Calculations on trigonal LaCrTiO₆ (P3̄1c) with hybrid DFT (HSE06) yield a largest sphere-integrated Cr moment magnitude of 0.94 Bohr magnetons.
With hybrid DFT (HSE06), we obtain for trigonal Sr₃GaTi₂O₉ (P3̄m1) a largest sphere-integrated O moment magnitude of 0.14 Bohr magnetons.
Calculations on trigonal NaTlWCl₆ (P3̄1c) with hybrid DFT (HSE06) yield a largest sphere-integrated W moment magnitude of 1.22 Bohr magnetons.
Calculations on trigonal YAgMnCl₆ (P3̄1c) with hybrid DFT (HSE06) yield a largest sphere-integrated Mn moment magnitude of 4.50 Bohr magnetons.
Calculations on orthorhombic SrMn₃(PO₄)₃ (Imma) with hybrid DFT (HSE06) yield a largest sphere-integrated Mn moment magnitude of 4.25 Bohr magnetons.
Calculations on triclinic Ti₁₁O₁₈ (P1) with hybrid DFT (HSE06) yield a largest sphere-integrated Ti moment magnitude of 0.65 Bohr magnetons.
Calculations on monoclinic AgMg(SeO₃)₂ (C2/m) with hybrid DFT (HSE06) yield a largest sphere-integrated Ag moment magnitude of 0.48 Bohr magnetons and a largest sphere-integrated O moment magnitude of 0.11 Bohr magnetons.
Calculations on NaW6CCl18 (P1) with hybrid DFT (HSE06) yield a largest sphere-integrated W moment magnitude of 0.88 Bohr magnetons.